Crystal; Functional; Result
(11-24) grain boundary in ruthenium with sulfur occupying interstitial position 2; PET-MAD (a learned potential); "E_seg per defect -1.02 eV; grain boundary energy 1.19 J m⁻²; volume expansion per unit boundary area 0.695 angstrom"
Σ3 (110) twist boundary in copper with sulfur replacing the host atom at the large-volume site; DFT-r2SCAN; "E_seg per defect -0.614 eV; grain boundary energy 0.459 J m⁻²; volume expansion per unit boundary area 0.896 angstrom; specific resistance 0.6628 fΩ m²"
Σ5(310) Mo grain boundary with C at interstitial site 1 and Cl at the loose substitutional site; DFT-r2SCAN; "E_seg per defect -2.11 eV; grain boundary energy -2.46 J m⁻²; volume expansion per unit boundary area 1.52 angstrom; specific resistance 1.692 fΩ m²"
Cu Σ3(111) GB + O (interstitial, site 2); LDA (VASP, on a learned potential's structure, grain ang: 16, mesh ang: 48, relaxed ang: 10); "E_seg per defect -0.241 eV; grain boundary energy -0.696 J m⁻²"
Ru (10-12) grain boundary with substitutional O at the loose site; PET-MAD (a learned potential); "E_seg per defect 0.00863 eV; grain boundary energy 0.746 J m⁻²; volume expansion per unit boundary area 1.01 angstrom"
Σ3(112) GB in Mo with O segregated to the large-volume substitutional site in a 2-fold supercell; r²SCAN (our DFT code, on a learned potential's structure, mesh ang: 48); E_seg per defect -0.165 eV
Σ19(331) grain boundary in copper with interstitial carbon at site 1 and sulfur replacing the host atom at the spacious site; r²SCAN (our DFT code, relaxing); "E_seg per defect -0.51 eV; grain boundary energy -0.254 J m⁻²; volume expansion per unit boundary area 2.13 angstrom; specific resistance 0.9894 fΩ m²"
a (10-11) grain boundary in Ru with C in hole 1 and its roomy atom taken out; PET-MAD (a learned potential); "E_seg per defect -0.345 eV; volume expansion per unit boundary area 1.04 angstrom"
a Σ5(310) grain boundary in Mo with O in hole 3 and C for its roomy atom; PET-MAD (a learned potential); "E_seg per defect -1.82 eV; volume expansion per unit boundary area 0.973 angstrom"
Σ17(334) molybdenum grain boundary co-doped with substitutional sulfur (open site) and substitutional carbon (tight site); DFT-r2SCAN; "E_seg per defect -1.56 eV; grain boundary energy 0.308 J m⁻²; volume expansion per unit boundary area 0.969 angstrom; specific resistance 1.171 fΩ m²"
a Σ11(113) grain boundary in Rh with H in hole 1; DFT-r2SCAN; "E_seg per defect -0.186 eV; grain boundary energy 0.253 J m⁻²; volume expansion per unit boundary area 0.242 angstrom; specific resistance 0.2314 fΩ m²"
a Σ17(530) grain boundary in Cu with C in hole 1 and C in hole 3, in a 2-fold cell; PET-MAD (a learned potential); "E_seg per defect -0.631 eV; grain boundary energy 0.635 J m⁻²; volume expansion per unit boundary area 0.363 angstrom"
a Σ7 twist (111) grain boundary in Cu with its tight atom taken out; PET-MAD (a learned potential); "E_seg per defect -0.496 eV; grain boundary energy 0.656 J m⁻²; volume expansion per unit boundary area 0.278 angstrom"
B-doped Mo Σ3(110) twist GB (interstitial sites 1 and 2 both occupied); PET-MAD (a learned potential); "E_seg per defect -1.22 eV; grain boundary energy -1.19 J m⁻²; volume expansion per unit boundary area 0.478 angstrom"
Mo Σ3(111) grain boundary with a vacancy at the loose site (3-fold supercell); PET-MAD (a learned potential); "E_seg per defect 0.345 eV; volume expansion per unit boundary area 0.392 angstrom"
Σ19(116) grain boundary in tungsten decorated with boron interstitials at sites 1 and 2; r²SCAN (our DFT code, relaxing); "E_seg per defect -3.44 eV; grain boundary energy -0.8 J m⁻²; volume expansion per unit boundary area 0.486 angstrom; specific resistance 1.648 fΩ m²"